We ran r2SCAN molecular dynamics on the recoil ejection of H from the surface of Si(100)-(2×1) where each dimer bears one OH on one atom and one H on the other, the OH all on the same side of the row (PKA: H with 1 H–Si bond to the surface, depth from topmost atom: 0.64 Å, direction: outward normal, cell: 1.18 nm², temperature: 0 K) (remark: this method missed its lab check on differences between elements' cohesive energies) and found that its threshold recoil energy is 3.60 eV and its ratio of the threshold recoil energy to the frozen-atom removal energy is 1.03.
When the recoil ejection of Si from the surface of SiO$_{2}$(101) (α-cristobalite) with a surface F density of 4.9 nm⁻² (Si atom 2.44 Å below the topmost atom, with 4 Si-O bonds to the surface, recoil along the outward surface normal, 1.63 nm² cell, 0 K) is calculated with r2SCAN molecular dynamics (remark: not checked against measurements; it probably has to squeeze past another atom), the threshold recoil energy is 30.9 eV and the ratio of the threshold recoil energy to the frozen-atom removal energy is 1.43.
We ran r2SCAN molecular dynamics on the recoil ejection of WF from the surface of F/W(110) at a coverage of 4.7 atoms/nm² (outward-normal kick to the whole WF group incl. shared ligands, 10 W-W, 1 W-F and 1 F-W bonds to the surface, W 1.52 Å below the highest atom, 0.85 nm² cell, 0 K) (remark: this method missed its lab check on differences between elements' cohesive energies; it passes close to another atom; the threshold for a recoil of one of its atoms alone could be quite different) and found that its threshold recoil energy is 11.4 eV and its ratio of the threshold recoil energy to the frozen-atom removal energy is 1.16.
We ran r2SCAN molecular dynamics on the recoil ejection of H from the surface of initially clean asymmetric-dimer Ge(100)-p(2×2) with HCl added to a coverage of 0.8 × 10¹⁴ cm⁻² (PKA: H with 1 H–Ge bond to the surface, depth from topmost atom: 0.52 Å, direction: outward normal, cell: 1.28 nm², temperature: 0 K) (remark: this method missed its lab check on differences between elements' cohesive energies) and found that its threshold recoil energy is 3.19 eV and its ratio of the threshold recoil energy to the frozen-atom removal energy is 1.02.
We ran r2SCAN molecular dynamics on the recoil ejection of Cu from the surface of Cl/Cu(110) at a coverage of 8.4 atoms/nm² (kick along the outward normal to Cu, 7 Cu-Cu and 2 Cu-Cl bonds to the surface, 1.82 Å below the highest atom, 0.72 nm² cell at 0 K) (remark: this method missed its lab check on differences between elements' cohesive energies; it passes close to another atom) and found that its threshold recoil energy (at which the Cu leaves as CuCl2) is 5.98 eV.
When the recoil ejection of O from the surface of O/Ru(0001) at a coverage of 7.9 atoms/nm² (primary knock-on atom O in the topmost position, 3 O–Ru bonds to the slab, directed along the normal toward vacuum, 0.76 nm² cell, 0 K) is calculated with r2SCAN molecular dynamics (remark: this method missed its lab check on differences between elements' cohesive energies), the threshold recoil energy is 5.65 eV and the ratio of the threshold recoil energy to the frozen-atom removal energy is 1.03.
We ran r2SCAN molecular dynamics on the recoil ejection of Si from the surface of bare C54-TiSi2(001) (kick 25° from the outward normal at a random open azimuth to the Si atom, which has 4 Si-Ti and 3 Si-Si bonds to the surface and is outermost, 1.57 nm² cell at 0 K) (remark: not checked against measurements; a weaker kick sends it skimming sideways, and might free it in the end) and found that its threshold recoil energy is 7.74 eV and its ratio of the threshold recoil energy to the frozen-atom removal energy is 1.43.
We ran r2SCAN molecular dynamics on the recoil ejection of Br from the surface of aminated monoclinic HfO2(001), with 3.8 bridging NH2 and 3.8 bridging OH per nm², then modified (NH2 replaced by Br: 0.9 per nm²) (PKA: Br with 1 Br–Hf bond to the surface, depth from topmost atom: 0.19 Å, direction: outward normal, cell: 1.06 nm², temperature: 0 K) (remark: not checked against measurements; it probably comes clear as an ion, and the cost of making it neutral is counted) and found that its threshold recoil energy is 5.82 eV and its ratio of the threshold recoil energy to the frozen-atom removal energy is 1.16.
We ran r2SCAN molecular dynamics on the recoil ejection of SiCl from the surface of HCl-modified (0.9 nm⁻²) reconstructed a-Si$_{3}$N$_{4}$ surface with NH$_{2}$ and NH (whole SiCl group kicked along the outward surface normal, 3 Si–N bonds to the surface, group's Si atom 2.31 Å below the topmost atom, 1.16 nm² cell, 0 K) (remark: not checked against measurements; a weaker kick already tears the group apart; a learned potential made the glass; the threshold for a recoil of one of its atoms alone could be quite different) and found that its threshold recoil energy (at which the Si leaves as Si) is 31.1 eV.
When the recoil ejection of O from the surface of (110) face of IrO$_{2}$ with no adsorbed species (primary knock-on atom O in the topmost position, 2 O–Ir bonds to the slab, directed along the normal toward vacuum, 1.20 nm² cell, 0 K) is calculated with r2SCAN molecular dynamics (remark: not checked against measurements; r2SCAN probably overstates the slab's magnetism), the threshold recoil energy is 5.76 eV and the ratio of the threshold recoil energy to the frozen-atom removal energy is 1.03.